{"formula": "ZnCd3Hg4Te8", "sg": "Cm", "xc": "Stillinger-Weber (force field)", "Hill-averaged shear modulus GH [GPa]": 17.23, "VRH Young's modulus [GPa]": 45.70, "highest Γ-point phonon frequency of the simulation cell [cm-1]": 252.4, "E_mix (ref. CdHgTe2 and ZnHgTe2, both P3m1) [meV/atom]": 1.945, "Poisson's ratio (Voigt–Reuss–Hill average)": 0.326, "polycrystalline P-wave velocity [km/s]": 3.094}
{"formula": "trigonal magnesium cadmium selenide MgCd2Se3(11-20) surface", "sg": "P-3m1, no. 164", "case": "7.9 Å film", "xc": "HSE06", "theoretical band gap Eg [eV]": 1.2}
{"formula": "tetragonal lanthanum cobalt germanide LaCoGe3(100) surface", "sg": "I4mm, no. 107", "case": "8.6 Å film", "xc": "HSE03", "density of states within about 0.2 eV of the Fermi energy [states/eV per atom]": 0.470}
{"formula": "hexagonal intermetallic CoMg8", "sg": "P-62m, no. 189", "xc": "PBEsol+DMFT", "maximum dynamically screened moment of a d shell in the paramagnetic state [μ_B]": 0.347, "largest instantaneous d-shell moment m_inst [μ_B]": 1.299, "mass enhancement m*/m": 1.315}
{"formula": "hexagonal intermetallic ScNiSn", "sg": "P-62m, no. 189", "case": "neutral vacant Sn site, 27-atom cell", "xc": "HSEsol", "density of states within about 0.4 eV of the Fermi energy [states/eV per atom]": 0.352}
{"formula": "orthorhombic bismuth tantalum oxide Bi3TaO7", "sg": "C2221, no. 20", "case": "neutral vacant Ta site, 44-atom cell, from the pure elements", "xc": "PBEsol", "defect formation enthalpy ΔHf [eV]": 13.4}
{"formula": "trigonal cesium selenite", "sg": "P-3m1, no. 164", "xc": "HSE06", "theoretical band gap Eg [eV]": 5.5}
{"formula": "orthorhombic zinc cadmium telluride ZnCd2Te3", "sg": "Cmc21, no. 36", "xc": "GLLB-SC", "reciprocal of the direction-averaged inverse hole effective mass [mₑ]": 0.242}
{"formula": "monoclinic ordered In0.5Al0.25Ga0.25S0.25Se0.75", "sg": "Pm, no. 6", "xc": "PET-MAD-S 1.6+D3(BJ) (machine-learned potential)", "mean atomic volume [Å³/atom]": 26}
{"formula": "monoclinic AsS2", "sg": "P21, no. 4", "case": "Fe on the S site (site 4 of 8), 1 in 16", "xc": "SCAN+rVV10", "net spin magnetisation per cell [μ_B]": 2, "highest spin moment of any atom [μ_B]": 2.332}
{"formula": "tetragonal ThNAt", "sg": "P4/nmm, no. 129", "case": "neutral vacant N site, 24-atom cell", "xc": "rVV10", "net spin magnetisation per cell [μ_B]": 1, "highest spin moment of any atom [μ_B]": 0.070}
{"formula": "rhombohedral Pd3Tl2SeS", "sg": "R3m, no. 160", "xc": "HSE06", "formation energy [eV/atom]": -0.5}
{"formula": "orthorhombic intermetallic Ca2MgPt2(100) surface", "sg": "Immm, no. 71", "case": "4.3 Å film", "xc": "r2SCAN", "mean NN distance [Å]": 2.669, "slab thickness between the outermost nuclei [Å]": 3.413, "smallest interatomic separation [Å]": 2.529}
{"formula": "monoclinic magnesium sesquicarbide", "sg": "C2/m, no. 12", "case": "Ca on the Mg site, 1 in 24", "xc": "r2SCAN", "a [Å]": 4.799, "b lattice parameter [Å]": 4.703, "c-axis length [Å]": 5.039, "average distance from the dopant site to its 6 nearest neighbors [Å]": 2.485, "atomic volume change ΔΩ/Ω0 [%]": 1.500}
{"formula": "BaAgI3", "sg": "C2/m", "xc": "HSE06", "formation energy [eV/atom]": -1.4}
{"formula": "In2Ga2Al3Sb7", "sg": "P1", "case": "neutral Sb-on-Al antisite (site 2 of 3), 28-atom cell, from the pure elements", "xc": "r2SCAN", "defect formation enthalpy ΔHf [eV]": 2.0}
{"formula": "monoclinic MgTl2SiTe3Se", "sg": "Cm, no. 8", "xc": "HSE06", "mean atomic volume [Å³/atom]": 31}
{"formula": "monoclinic titanium selenide Ti5Se8", "sg": "C2/m, no. 12", "xc": "HSE06", "remark": "doubtful: the k-mesh, or the interpolation on it, may be too coarse", "density of states within about 0.4 eV of the Fermi energy [states/eV per atom]": 0.420}
{"formula": "orthorhombic intermetallic La3Pd(110) surface", "sg": "Cmcm, no. 63", "case": "3.7 Å film", "xc": "HSE12", "remark": "doubtful: it includes the strain energy of another functional's geometry", "surface energy γ [J m⁻²]": 0.8}
{"formula": "ZrTiSe2Te2", "sg": "P3m1", "case": "neutral Te vacancy (next to 3 Zr), 24-atom cell", "xc": "HSE06+D3(BJ)", "density of states within about 0.4 eV of the Fermi energy [states/eV per atom]": 0.355}
{"formula": "antifluorite magnesium germanide", "sg": "Fm-3m, no. 225", "case": "Y on the Mg site, 1 in 32", "xc": "optPBE-vdW", "substitution energy E_sub [eV]": -0.2}
{"formula": "orthorhombic Cu2GeS2Se", "sg": "Imm2, no. 44", "case": "Zn on the Cu site, 1 in 10", "xc": "r2SCAN", "substitution energy E_sub [eV]": -0.2}
{"formula": "monoclinic intermetallic LuZn12", "sg": "C2/m, no. 12", "case": "Ga on the Zn site (10-fold site), 1 in 24", "xc": "PET-MAD-S 1.6 (machine-learned potential)", "substitution energy E_sub [eV]": 0.3}
{"formula": "cubic ytterbium indium carbide Yb3InC", "sg": "Pm-3m, no. 221", "case": "Mg on the In site, 1 in 8", "xc": "HSE06", "remark": "doubtful", "density of states within about 0.4 eV of the Fermi energy [states/eV per atom]": 1.184}